Relaxed structures from a DFT study of these cases:
- trichloro(cyclopentadienyl)hafnium adsorbed on a full inhibitor layer of aniline (bound by aniline + OH* → C6H6N* + H2O; 4.2 per nm²) on amorphous HfO2 with 6.7 OH per nm²
- the reaction [C6H6N]* + HfCpCl3 → Cl* + [C6H6N]Hf(C5H5)Cl2 (HfCpCl3 = trichloro(cyclopentadienyl)hafnium) at a full inhibitor layer of aniline (bound by aniline + OH* → C6H6N* + H2O; 4.2 per nm²) on amorphous HfO2 with 6.7 OH per nm²
- the reaction O-H* + HfCpCl3 → O-Hf(C5H5)Cl2* + HCl (HfCpCl3 = trichloro(cyclopentadienyl)hafnium) at a full inhibitor layer of aniline (bound by aniline + OH* → C6H6N* + H2O; 4.2 per nm²) on amorphous HfO2 with 6.7 OH per nm²
- the reaction O-H* + HfCpCl3 → O-HfCl3* + CpH (HfCpCl3 = trichloro(cyclopentadienyl)hafnium) at a full inhibitor layer of aniline (bound by aniline + OH* → C6H6N* + H2O; 4.2 per nm²) on amorphous HfO2 with 6.7 OH per nm²
- trichloro(cyclopentadienyl)hafnium adsorbed on a full inhibitor layer of aniline (bound by aniline + OH* → C6H6N* + H2O; 4.2 per nm²), less one molecule per cell, on amorphous HfO2 with 6.7 OH per nm²
- the reaction [C6H6N]* + HfCpCl3 → Cl* + [C6H6N]Hf(C5H5)Cl2 (HfCpCl3 = trichloro(cyclopentadienyl)hafnium) at a full inhibitor layer of aniline (bound by aniline + OH* → C6H6N* + H2O; 4.2 per nm²), less one molecule per cell, on amorphous HfO2 with 6.7 OH per nm²
- the reaction O-H* + HfCpCl3 → O-Hf(C5H5)Cl2* + HCl (HfCpCl3 = trichloro(cyclopentadienyl)hafnium) at a full inhibitor layer of aniline (bound by aniline + OH* → C6H6N* + H2O; 4.2 per nm²), less one molecule per cell, on amorphous HfO2 with 6.7 OH per nm²
- the reaction O-H* + HfCpCl3 → O-HfCl3* + CpH (HfCpCl3 = trichloro(cyclopentadienyl)hafnium) at a full inhibitor layer of aniline (bound by aniline + OH* → C6H6N* + H2O; 4.2 per nm²), less one molecule per cell, on amorphous HfO2 with 6.7 OH per nm²

They can include metastable forms and reference structures, such as a clean host or a free molecule. Learned potentials proposed many of the starting structures, and made any amorphous part.

A slab (C24ClH33Hf28N4O58), relaxed in r2SCAN+rVV10 with the first 49 atoms held:
148
Lattice="11.0452 0 0 -0.3012 10.8186 0 0 0 35" pbc="T T F"
H 3.936 6.808 6
O 4.147 7.473 6.655
H 0.503 1.544 7.021
H 2.618 3.776 7.005
O 1.034 0.885 7.479
O 1.971 3.436 7.627
H 6.892 8.544 7.691
O 1.544 9.102 7.869
O 9.528 8.735 8.066
Hf 3.057 7.979 8.209
H 4.377 10.627 8.22
O 2.018 6.307 8.3
O 4.565 9.685 8.311
O 6.901 8.257 8.61
Hf -0.088 9.996 8.559
O 10.165 4.413 8.75
Hf 2.333 1.742 8.914
O 4.261 1.958 8.916
Hf 1.026 4.792 8.981
H 6.879 6.044 8.958
O 9.872 0.572 9.287
O 6.962 5.309 9.578
O 7.571 2.533 9.751
Hf 8.725 8.243 9.782
O 1.72 0.124 9.932
Hf 5.617 9.168 10.042
O 1.548 3.061 10.13
Hf 8.717 4.309 10.109
O 3.958 7.954 10.117
Hf 5.618 2.347 10.356
O 9.403 6.454 10.389
O 10.53 9.066 10.431
O 5.564 0.263 10.567
Hf 8.797 1.012 10.78
O 7.66 9.826 10.836
O 0.983 5.385 10.872
O 5.046 4.194 10.951
O 6.887 7.56 10.973
O 9.74 2.813 11.216
Hf 6.206 5.764 11.69
O 1.466 8.172 11.661
Hf 0.733 10.249 11.7
Hf -0.152 6.857 11.828
Hf 0.517 3.438 11.92
O 7.726 4.499 11.956
O 4.279 2.079 12.061
O 6.846 1.814 12.203
Hf 3.387 7.977 12.179
O 5.192 9.052 12.168
O 9.967 0.19 12.259
O 1.006 1.495 12.351
O 4.174 6.124 12.352
Hf 5.159 0.295 12.649
O 10.276 5.035 12.58
O 2.789 10.184 12.559
Hf 4.046 3.952 12.813
O 9.393 8.114 12.795
Hf 7.37 8.686 12.763
O 2.073 4.042 13.16
O 6.742 6.886 13.478
O 6.702 10.458 13.516
Hf 7.475 3.155 13.57
O 5.802 4.335 13.619
O 0.434 9.919 13.723
O 0.37 6.872 13.898
Hf 10.77 1.07 13.982
O -0.053 3.15 14.189
O 8.846 1.753 14.302
O 3.002 8.099 14.261
O 4.454 0.038 14.565
Hf 10.231 5.145 14.56
Hf 10.138 8.616 14.747
O 3.863 2.814 14.803
O 8.284 4.701 14.821
Hf 2.222 10.085 14.775
O 6.491 1.901 14.949
O 7.917 8.742 14.895
H 5.686 4.972 15.013
O 1.572 1.229 15.084
Hf 1.872 3.339 15.097
Hf 7.896 0.153 15.182
O 3.223 5.239 15.226
Hf 7.48 6.659 15.396
Hf 1.883 6.817 15.36
O 9.613 10.539 15.369
O 9.495 6.822 15.587
O 0.76 5.022 15.78
O 0.941 8.635 15.834
Hf 4.855 1.497 15.916
O 5.8 5.402 15.934
H 7.563 3.483 16.598
O 6.513 0.149 16.724
N 3.113 10.688 16.862
Hf 4.133 4.891 17.005
O 2.569 3.478 17.147
H 3.878 10.048 17.088
H 0.871 0.605 17.254
N 6.969 7.362 17.305
N 2.825 6.769 17.368
H 3.549 7.491 17.408
H 9.463 8.295 17.447
H 6.294 10.409 17.518
N 5.165 2.917 17.667
C 7.591 3.312 17.663
H 9.686 3.74 17.802
H 6.179 6.909 17.752
H 2.229 2.941 17.877
H 0.623 5.4 18.005
C 2.839 0.326 18.066
C 1.505 0.748 18.12
C 7.427 8.367 18.13
C 8.752 8.825 18.07
C 6.417 2.994 18.346
H 4.487 2.621 18.372
C 8.788 3.467 18.353
C 1.982 6.99 18.491
C 0.842 6.207 18.692
H 10.241 10.126 18.846
C 9.199 9.842 18.898
C 6.578 8.973 19.085
H 4.652 0.128 19.215
C 3.617 0.461 19.229
Cl 4.847 5.622 19.22
H 3.143 8.627 19.248
H 5.567 8.588 19.199
C 0.997 1.346 19.27
H -0.039 1.668 19.278
C 2.25 8.027 19.385
C 6.481 2.806 19.729
C 8.84 3.303 19.732
C -0.024 6.493 19.741
C 8.349 10.447 19.816
H 10.12 5.902 19.858
C 7.038 9.991 19.912
H 5.57 2.587 20.276
H 9.768 3.45 20.272
C 3.096 1.035 20.38
C 1.786 1.505 20.405
C 7.676 2.964 20.413
C 1.386 8.303 20.433
H 9.004 0.425 20.456
C 0.237 7.542 20.613
H 6.366 10.43 20.643
H 1.61 9.127 21.102
H 3.721 1.125 21.261
H 1.385 1.972 21.295
H 10.591 7.772 21.414
H 7.693 2.838 21.489

A molecule (C11Cl2H11HfN), relaxed in r2SCAN+rVV10:
26
C11Cl2H11HfN
N 1.068 -0.709 -0.766
C 1.395 0.608 -0.46
C 1.242 1.082 0.85
C 1.53 2.401 1.162
C 1.995 3.275 0.186
C 2.174 2.807 -1.111
C 1.876 1.492 -1.435
H 1.457 -0.984 -1.664
H 0.93 0.391 1.627
H 1.407 2.745 2.183
H 2.226 4.303 0.435
H 2.544 3.473 -1.881
H 2.007 1.139 -2.453
Hf -0.242 -2.091 -0.051
C -1.868 -0.22 0.016
C -2.408 -1.193 -0.859
C -2.731 -2.341 -0.094
C -2.376 -2.085 1.248
C -1.842 -0.774 1.316
H -1.504 0.757 -0.263
H -2.534 -1.088 -1.926
H -3.136 -3.263 -0.481
H -2.465 -2.774 2.074
H -1.464 -0.292 2.205
Cl 0.816 -2.943 1.872
Cl -0.097 -3.718 -1.732

A slab (C29Cl3H39Hf29N4O59), relaxed in r2SCAN+rVV10 with the first 49 atoms held:
163
Lattice="11.0452 0 0 -0.3012 10.8186 0 0 0 32.5" pbc="T T F"
H 3.936 6.808 6
O 4.147 7.473 6.655
H 0.503 1.544 7.021
H 2.618 3.776 7.005
O 1.034 0.885 7.479
O 1.971 3.436 7.627
H 6.892 8.544 7.691
O 1.544 9.102 7.869
O 9.528 8.735 8.066
Hf 3.057 7.979 8.209
H 4.377 10.627 8.22
O 2.018 6.307 8.3
O 4.565 9.685 8.312
O 6.901 8.257 8.61
Hf -0.088 9.996 8.559
O 10.165 4.413 8.75
Hf 2.333 1.742 8.914
O 4.261 1.958 8.916
Hf 1.026 4.792 8.981
H 6.879 6.044 8.958
O 9.872 0.572 9.287
O 6.962 5.309 9.578
O 7.571 2.533 9.751
Hf 8.725 8.243 9.782
O 1.72 0.124 9.932
Hf 5.617 9.168 10.042
O 1.548 3.061 10.13
Hf 8.717 4.309 10.109
O 3.958 7.954 10.117
Hf 5.618 2.347 10.356
O 9.403 6.454 10.389
O 10.53 9.066 10.431
O 5.564 0.263 10.567
Hf 8.797 1.012 10.78
O 7.66 9.826 10.836
O 0.983 5.385 10.872
O 5.046 4.194 10.951
O 6.887 7.56 10.973
O 9.74 2.813 11.216
Hf 6.206 5.764 11.69
O 1.466 8.172 11.661
Hf 0.733 10.249 11.7
Hf -0.152 6.857 11.828
Hf 0.517 3.438 11.92
O 7.726 4.499 11.956
O 4.279 2.079 12.061
O 6.846 1.814 12.203
Hf 3.387 7.977 12.179
O 5.192 9.052 12.168
O 9.966 0.187 12.263
O 1 1.493 12.354
O 4.178 6.125 12.352
O 2.789 10.193 12.55
Hf 5.158 0.297 12.643
O 10.284 5.036 12.593
Hf 4.042 3.955 12.817
O 9.398 8.108 12.803
Hf 7.374 8.688 12.761
O 2.07 4.018 13.148
O 6.75 6.884 13.476
O 6.702 10.457 13.511
Hf 7.482 3.153 13.568
O 5.808 4.331 13.613
O 0.437 9.91 13.729
O 0.39 6.867 13.904
Hf 10.78 1.07 13.989
O -0.05 3.154 14.214
O 2.987 8.116 14.24
O 8.854 1.755 14.297
O 4.46 0.047 14.555
Hf 10.248 5.145 14.578
O 3.871 2.821 14.818
O 8.296 4.702 14.824
Hf 10.142 8.618 14.753
Hf 2.232 10.095 14.772
O 7.92 8.742 14.896
O 6.497 1.904 14.957
H 5.723 4.952 14.971
O 1.58 1.222 15.083
Hf 1.874 3.356 15.108
Hf 7.897 0.16 15.172
O 3.188 5.227 15.157
Hf 7.486 6.655 15.387
Hf 1.897 6.832 15.363
O 9.612 10.538 15.376
O 9.5 6.825 15.595
O 0.758 5.035 15.833
Hf 4.85 1.496 15.922
O 5.833 5.391 15.896
O 0.944 8.623 15.867
H 7.57 3.492 16.633
O 6.538 0.158 16.73
N 3.151 10.653 16.838
Hf 4.152 4.919 16.946
H 3.912 9.991 17.007
O 2.616 3.425 17.121
O 3.072 6.768 17.115
H 0.931 0.587 17.322
N 6.974 7.332 17.329
H 9.512 8.126 17.482
H 6.326 10.413 17.52
N 5.166 2.93 17.654
C 7.585 3.293 17.695
H 6.079 7.015 17.69
H 2.059 3.356 17.908
H 9.694 3.631 17.878
H 3.102 7.329 17.897
C 2.904 0.214 18.083
C 7.473 8.324 18.144
C 8.831 8.691 18.109
C 1.575 0.644 18.191
H 4.45 2.658 18.33
C 6.393 2.979 18.355
C 8.775 3.377 18.401
N 4.614 5.461 18.932
C 9.328 9.687 18.934
H 10.382 9.925 18.879
H 5.605 8.724 19.147
C 6.649 9.014 19.061
C 3.708 0.26 19.232
H 5.411 4.87 19.17
H 4.437 10.742 19.172
C 1.092 1.142 19.395
H 0.062 1.475 19.45
H 2.487 7.07 19.497
C 6.424 2.768 19.74
Cl 0.986 4.698 19.713
C 8.801 3.151 19.773
C 8.505 10.357 19.833
C 7.162 10.002 19.893
C 4.49 6.384 19.954
H 9.173 6.36 20.084
C 3.373 7.229 20.101
H 5.499 2.542 20.261
H 9.734 3.191 20.314
C 3.212 0.745 20.435
C 7.621 2.854 20.44
H 0.225 7.98 20.443
H 9.202 0.312 20.478
C 1.902 1.201 20.526
H 6.5 10.495 20.597
H 6.389 5.869 20.816
C 5.524 6.52 20.904
C 9.611 6.622 21.037
C 3.34 8.205 21.091
C 10.726 7.476 21.228
H 2.476 8.856 21.16
H 3.858 0.763 21.307
H 1.515 1.592 21.458
H 7.634 2.677 21.51
Hf 0.425 5.22 21.942
C 5.47 7.477 21.9
C 4.386 8.347 21.992
C 9.201 6.153 22.304
H 8.399 5.455 22.492
C -0.045 7.542 22.614
H 6.295 7.561 22.599
H 4.35 9.105 22.765
Cl 10.603 3.241 22.869
Cl 2.428 5.398 23.111
H 0.76 8.09 23.077
C 10.062 6.715 23.282
H 10.025 6.526 24.344

A slab (C29Cl3H39Hf29N4O59), relaxed in r2SCAN+rVV10 with the first 49 atoms held:
163
Lattice="11.0452 0 0 -0.3012 10.8186 0 0 0 32.5" pbc="T T F"
H 3.936 6.808 6
O 4.147 7.473 6.655
H 0.503 1.544 7.021
H 2.618 3.776 7.005
O 1.034 0.885 7.479
O 1.971 3.436 7.627
H 6.892 8.544 7.691
O 1.544 9.102 7.869
O 9.528 8.735 8.066
Hf 3.057 7.979 8.209
H 4.377 10.627 8.22
O 2.018 6.307 8.3
O 4.565 9.685 8.312
O 6.901 8.257 8.61
Hf -0.088 9.996 8.559
O 10.165 4.413 8.75
Hf 2.333 1.742 8.914
O 4.261 1.958 8.916
Hf 1.026 4.792 8.981
H 6.879 6.044 8.958
O 9.872 0.572 9.287
O 6.962 5.309 9.578
O 7.571 2.533 9.751
Hf 8.725 8.243 9.782
O 1.72 0.124 9.932
Hf 5.617 9.168 10.042
O 1.548 3.061 10.13
Hf 8.717 4.309 10.109
O 3.958 7.954 10.117
Hf 5.618 2.347 10.356
O 9.403 6.454 10.389
O 10.53 9.066 10.431
O 5.564 0.263 10.567
Hf 8.797 1.012 10.78
O 7.66 9.826 10.836
O 0.983 5.385 10.872
O 5.046 4.194 10.951
O 6.887 7.56 10.973
O 9.74 2.813 11.216
Hf 6.206 5.764 11.69
O 1.466 8.172 11.661
Hf 0.733 10.249 11.7
Hf -0.152 6.857 11.828
Hf 0.517 3.438 11.92
O 7.726 4.499 11.956
O 4.279 2.079 12.061
O 6.846 1.814 12.203
Hf 3.387 7.977 12.179
O 5.192 9.052 12.168
O 9.965 0.187 12.263
O 0.999 1.494 12.354
O 4.178 6.125 12.352
Hf 5.157 0.297 12.644
O 10.284 5.036 12.593
O 2.789 10.193 12.551
Hf 4.042 3.955 12.818
O 9.398 8.109 12.802
Hf 7.373 8.688 12.761
O 2.07 4.02 13.147
O 6.75 6.885 13.476
O 6.702 10.458 13.511
Hf 7.482 3.153 13.568
O 5.808 4.332 13.613
O 0.437 9.91 13.729
O 0.389 6.868 13.904
Hf 10.78 1.071 13.99
O -0.049 3.155 14.215
O 2.986 8.116 14.239
O 8.854 1.756 14.298
O 4.46 0.048 14.556
Hf 10.248 5.146 14.578
O 3.87 2.821 14.815
O 8.295 4.703 14.822
Hf 10.141 8.618 14.752
Hf 2.232 10.096 14.772
O 7.919 8.743 14.896
O 6.496 1.904 14.956
H 5.722 4.951 14.973
O 1.58 1.222 15.082
Hf 1.875 3.357 15.109
Hf 7.897 0.161 15.172
O 3.187 5.225 15.159
Hf 7.484 6.656 15.386
Hf 1.897 6.832 15.363
O 9.613 10.538 15.375
O 9.499 6.825 15.595
O 0.758 5.037 15.834
Hf 4.85 1.498 15.923
O 5.831 5.391 15.897
O 0.945 8.624 15.867
H 7.572 3.494 16.624
O 6.536 0.16 16.73
N 3.151 10.658 16.84
Hf 4.151 4.92 16.949
H 3.911 9.994 17.01
O 2.619 3.422 17.121
O 3.074 6.77 17.114
H 0.929 0.587 17.321
N 6.969 7.336 17.326
H 9.5 8.149 17.473
H 6.321 10.413 17.518
N 5.172 2.932 17.654
C 7.592 3.294 17.685
H 6.078 7.011 17.689
H 2.07 3.335 17.91
H 9.703 3.625 17.857
H 3.102 7.329 17.898
C 2.902 0.218 18.084
C 7.463 8.332 18.139
C 8.817 8.71 18.101
C 1.572 0.645 18.191
H 4.46 2.656 18.333
C 6.403 2.982 18.351
C 8.786 3.373 18.385
N 4.606 5.462 18.935
C 9.31 9.707 18.926
H 10.363 9.951 18.869
H 5.594 8.721 19.144
C 6.636 9.016 19.058
C 3.705 0.268 19.233
H 5.401 4.87 19.18
H 4.436 10.753 19.174
C 1.086 1.139 19.395
H 0.055 1.471 19.449
H 2.473 7.07 19.487
C 6.44 2.771 19.735
Cl 1.033 4.676 19.746
C 8.819 3.146 19.756
C 8.485 10.369 19.829
C 7.145 10.005 19.892
H 9.191 6.297 19.992
C 4.478 6.392 19.952
C 3.357 7.234 20.092
H 5.517 2.547 20.261
H 9.755 3.181 20.293
C 3.207 0.75 20.436
C 7.641 2.851 20.428
H 0.197 7.971 20.383
H 9.179 0.325 20.475
C 1.895 1.201 20.526
H 6.481 10.494 20.598
H 6.377 5.888 20.819
C 5.508 6.536 20.902
C 9.593 6.59 20.951
C 3.32 8.215 21.078
H 2.453 8.863 21.142
C 10.683 7.472 21.16
H 3.851 0.769 21.309
H 1.506 1.59 21.459
H 7.66 2.669 21.498
Hf 0.398 5.245 21.944
C 5.452 7.499 21.892
C 4.364 8.366 21.979
C 9.149 6.142 22.215
H 8.356 5.431 22.392
C -0.137 7.574 22.552
H 6.277 7.592 22.589
H 4.325 9.128 22.747
Cl 10.584 3.267 22.879
H 0.639 8.152 23.03
Cl 2.359 5.493 23.172
C 9.966 6.743 23.207
H 9.896 6.579 24.273

A slab (C29Cl3H39Hf29N4O59), relaxed in r2SCAN+rVV10 with the first 49 atoms held:
163
Lattice="11.0452 0 0 -0.3012 10.8186 0 0 0 32.5" pbc="T T F"
H 3.936 6.808 6
O 4.147 7.473 6.655
H 0.503 1.544 7.021
H 2.618 3.776 7.005
O 1.034 0.885 7.479
O 1.971 3.436 7.627
H 6.892 8.544 7.691
O 1.544 9.102 7.869
O 9.528 8.735 8.066
Hf 3.057 7.979 8.209
H 4.377 10.627 8.22
O 2.018 6.307 8.3
O 4.565 9.685 8.312
O 6.901 8.257 8.61
Hf -0.088 9.996 8.559
O 10.165 4.413 8.75
Hf 2.333 1.742 8.914
O 4.261 1.958 8.916
Hf 1.026 4.792 8.981
H 6.879 6.044 8.958
O 9.872 0.572 9.287
O 6.962 5.309 9.578
O 7.571 2.533 9.751
Hf 8.725 8.243 9.782
O 1.72 0.124 9.932
Hf 5.617 9.168 10.042
O 1.548 3.061 10.13
Hf 8.717 4.309 10.109
O 3.958 7.954 10.117
Hf 5.618 2.347 10.356
O 9.403 6.454 10.389
O 10.53 9.066 10.431
O 5.564 0.263 10.567
Hf 8.797 1.012 10.78
O 7.66 9.826 10.836
O 0.983 5.385 10.872
O 5.046 4.194 10.951
O 6.887 7.56 10.973
O 9.74 2.813 11.216
Hf 6.206 5.764 11.69
O 1.466 8.172 11.661
Hf 0.733 10.249 11.7
Hf -0.152 6.857 11.828
Hf 0.517 3.438 11.92
O 7.726 4.499 11.956
O 4.279 2.079 12.061
O 6.846 1.814 12.203
Hf 3.387 7.977 12.179
O 5.192 9.052 12.168
O 9.966 0.187 12.262
O 1 1.494 12.353
O 4.178 6.125 12.352
Hf 5.157 0.296 12.644
O 10.284 5.036 12.592
O 2.789 10.194 12.55
Hf 4.042 3.955 12.817
O 9.398 8.109 12.801
Hf 7.374 8.688 12.761
O 2.07 4.019 13.148
O 6.749 6.884 13.476
O 6.702 10.457 13.511
Hf 7.482 3.153 13.568
O 5.808 4.33 13.613
O 0.437 9.91 13.729
O 0.389 6.867 13.904
Hf 10.781 1.07 13.989
O -0.049 3.154 14.215
O 2.986 8.116 14.239
O 8.854 1.756 14.297
O 4.461 0.046 14.555
Hf 10.248 5.145 14.578
O 3.87 2.821 14.819
O 8.295 4.703 14.823
Hf 10.141 8.618 14.753
Hf 2.232 10.095 14.772
O 7.92 8.742 14.895
O 6.497 1.903 14.956
H 5.721 4.951 14.974
O 1.58 1.221 15.081
Hf 1.874 3.357 15.11
Hf 7.897 0.16 15.172
O 3.188 5.226 15.158
Hf 7.485 6.655 15.386
Hf 1.897 6.832 15.364
O 9.613 10.538 15.375
O 9.499 6.825 15.594
O 0.757 5.037 15.833
Hf 4.85 1.495 15.923
O 5.831 5.391 15.897
O 0.946 8.624 15.866
H 7.567 3.503 16.636
O 6.538 0.158 16.731
N 3.151 10.654 16.838
Hf 4.15 4.918 16.949
H 3.91 9.991 17.008
O 2.612 3.426 17.123
O 3.071 6.769 17.116
H 0.929 0.589 17.314
N 6.97 7.335 17.326
H 9.508 8.13 17.483
H 6.324 10.412 17.52
N 5.164 2.929 17.654
C 7.583 3.295 17.696
H 6.075 7.016 17.685
H 2.054 3.362 17.909
H 9.692 3.632 17.879
H 3.097 7.328 17.9
C 2.899 0.212 18.082
C 7.469 8.325 18.143
C 8.827 8.692 18.111
C 1.57 0.642 18.186
H 4.448 2.654 18.329
C 6.392 2.976 18.355
C 8.774 3.374 18.401
N 4.608 5.459 18.935
C 9.323 9.683 18.941
H 10.378 9.92 18.89
H 5.599 8.723 19.143
C 6.643 9.013 19.06
C 3.698 0.252 19.235
H 5.404 4.868 19.178
H 4.427 10.732 19.178
C 1.082 1.133 19.39
H 0.051 1.466 19.442
H 2.471 7.056 19.493
C 6.424 2.755 19.738
Cl 1.001 4.675 19.733
C 8.802 3.137 19.771
C 8.5 10.348 19.844
C 7.156 9.995 19.899
C 4.479 6.387 19.954
H 9.164 6.306 20.055
C 3.355 7.224 20.097
H 5.499 2.523 20.258
H 9.735 3.171 20.312
C 3.197 0.731 20.438
C 7.622 2.834 20.436
H 0.193 7.955 20.421
H 9.198 0.296 20.497
C 1.887 1.187 20.524
H 6.493 10.486 20.604
H 6.382 5.889 20.816
C 5.51 6.534 20.903
C 9.588 6.585 21.01
C 3.315 8.202 21.086
C 10.691 7.453 21.205
H 2.445 8.846 21.153
H 3.838 0.743 21.313
H 1.495 1.572 21.458
H 7.636 2.647 21.505
C 5.451 7.494 21.895
Hf 0.405 5.213 21.951
C 4.36 8.355 21.985
C 9.168 6.125 22.277
H 8.373 5.42 22.464
C -0.098 7.538 22.593
H 6.277 7.588 22.591
H 4.318 9.114 22.757
Cl 10.591 3.232 22.88
Cl 2.391 5.427 23.142
H 0.695 8.101 23.06
C 10.012 6.708 23.259
H 9.964 6.53 24.323

A slab (C29Cl3H39Hf29N4O59), relaxed in r2SCAN+rVV10 with the first 49 atoms held:
163
Lattice="11.0452 0 0 -0.3012 10.8186 0 0 0 32.5" pbc="T T F"
H 3.936 6.808 6
O 4.147 7.473 6.655
H 0.503 1.544 7.021
H 2.618 3.776 7.005
O 1.034 0.885 7.479
O 1.971 3.436 7.627
H 6.892 8.544 7.691
O 1.544 9.102 7.869
O 9.528 8.735 8.066
Hf 3.057 7.979 8.209
H 4.377 10.627 8.22
O 2.018 6.307 8.3
O 4.565 9.685 8.312
O 6.901 8.257 8.61
Hf -0.088 9.996 8.559
O 10.165 4.413 8.75
Hf 2.333 1.742 8.914
O 4.261 1.958 8.916
Hf 1.026 4.792 8.981
H 6.879 6.044 8.958
O 9.872 0.572 9.287
O 6.962 5.309 9.578
O 7.571 2.533 9.751
Hf 8.725 8.243 9.782
O 1.72 0.124 9.932
Hf 5.617 9.168 10.042
O 1.548 3.061 10.13
Hf 8.717 4.309 10.109
O 3.958 7.954 10.117
Hf 5.618 2.347 10.356
O 9.403 6.454 10.389
O 10.53 9.066 10.431
O 5.564 0.263 10.567
Hf 8.797 1.012 10.78
O 7.66 9.826 10.836
O 0.983 5.385 10.872
O 5.046 4.194 10.951
O 6.887 7.56 10.973
O 9.74 2.813 11.216
Hf 6.206 5.764 11.69
O 1.466 8.172 11.661
Hf 0.733 10.249 11.7
Hf -0.152 6.857 11.828
Hf 0.517 3.438 11.92
O 7.726 4.499 11.956
O 4.279 2.079 12.061
O 6.846 1.814 12.203
Hf 3.387 7.977 12.179
O 5.192 9.052 12.168
O 9.952 0.187 12.253
O 0.994 1.509 12.344
O 4.15 6.132 12.362
O 2.788 10.186 12.544
Hf 5.165 0.31 12.641
O 10.293 5.049 12.627
Hf 4.025 3.947 12.793
O 9.415 8.097 12.772
Hf 7.365 8.699 12.767
O 2.053 4.103 13.27
O 6.742 6.895 13.492
O 6.667 10.471 13.514
Hf 7.424 3.162 13.603
O 5.787 4.386 13.562
O 0.4 9.926 13.685
Hf 10.718 1.056 13.965
O 0.463 6.81 13.962
O -0.049 3.135 14.21
O 8.813 1.74 14.258
O 2.992 8.135 14.27
O 4.42 0.199 14.532
Hf 10.275 5.102 14.607
O 3.883 2.995 14.715
Hf 10.097 8.649 14.714
Hf 2.245 10.11 14.708
O 8.347 4.67 14.766
O 7.955 8.794 14.823
O 1.594 1.16 14.984
O 6.476 1.979 15.037
Hf 1.875 3.132 15.129
Hf 7.862 0.166 15.175
H 5.698 4.811 15.206
Hf 7.453 6.562 15.372
O 9.596 10.565 15.386
O 9.482 6.834 15.5
Hf 1.845 6.995 15.473
O 0.928 8.785 15.782
Hf 4.783 1.56 15.997
O 0.842 4.992 16.004
O 5.952 5.189 16.087
O 3.325 5.819 16.062
O 6.45 0.101 16.675
H 4.046 9.954 16.808
N 3.215 10.55 16.79
O 3.037 2.696 16.867
N 6.775 7.579 17.066
H 5.818 7.338 17.309
Cl 0.131 2.533 17.35
Hf 4.253 4.704 17.403
H 7.903 2.27 17.482
H 9.392 7.957 17.542
H 6.252 10.378 17.475
H 2.531 2.365 17.625
H 0.645 10.665 17.564
N 5.258 2.652 17.946
Cl 9.254 5.201 18.045
Hf 0.688 4.854 18.11
Cl 1.152 7.265 18.07
C 7.334 8.294 18.097
C 2.721 10.648 18.114
C 8.726 8.422 18.256
C 1.353 10.741 18.38
C 7.617 2.232 18.528
H 4.422 2.419 18.485
O 2.541 4.609 18.511
H 6.284 5.5 18.639
C 6.298 2.496 18.893
N 5.305 5.695 18.857
H 5.444 8.746 19.009
H 4.678 10.712 19.018
C 6.518 8.87 19.092
H 9.557 1.664 19.194
C 3.611 10.73 19.199
C 9.255 8.974 19.41
C 8.554 1.927 19.503
H 10.331 8.967 19.529
C 1.205 0.09 19.685
H 3.337 7.181 19.838
H 0.141 0.188 19.865
H 10.054 3.599 20.138
C 5.229 6.21 20.143
C 7.059 9.453 20.228
C 5.977 2.542 20.257
C 8.436 9.488 20.41
C 3.455 0.03 20.502
H 4.959 2.79 20.545
C 10.928 4.122 20.497
C 4.139 6.993 20.545
H 1.37 2.537 20.684
H 7.13 5.409 20.748
H 10.137 6.239 20.658
C 2.09 0.118 20.756
C 1.086 3.572 20.811
C -0.085 5.556 20.818
C 8.224 1.951 20.853
H 2.944 4.711 20.991
H 6.395 9.853 20.987
C 6.278 6.007 21.056
C 6.929 2.283 21.229
H 4.173 0.07 21.313
C 1.124 5.849 21.347
H 8.862 9.91 21.312
C 1.95 4.612 21.435
H 8.971 1.715 21.602
H 1.458 6.819 21.683
H 1.723 0.223 21.77
C 4.113 7.562 21.811
H 3.278 8.197 22.088
H 6.655 2.333 22.277
C 6.237 6.574 22.318
H 2.123 4.353 22.492
C 5.155 7.358 22.71
H 7.064 6.412 23
H 5.131 7.813 23.693
